* WCl6(g) + 5/3 Si3H8(g) → WSi2(s) + 3 SiCl2(g) + 20/3 H2(g): RPBE//rev-vdW-DF2 (remark: this method missed its lab check, putting depositions too far uphill) electronic reaction energy -0.76 eV, reaction free energy with each gas at 1 bar (200 °C) -5.19 eV, reaction free energy with each gas at 1 bar (300 °C) -6.02 eV, reaction free energy with each gas at 1 bar (400 °C) -6.85 eV
* reaction NbF5(g) + Si2Cl6(g) + 11/2 H2(g) → NbSi2(s) + 6 HCl(g) + 5 HF(g): rev-vdW-DF2 (remark: this method missed its lab check, putting depositions too far uphill) electronic reaction energy 7.42 eV, reaction free energy with each gas at 1 bar (200 °C) 5.24 eV, reaction free energy with each gas at 1 bar (300 °C) 4.73 eV, reaction free energy with each gas at 1 bar (400 °C) 4.22 eV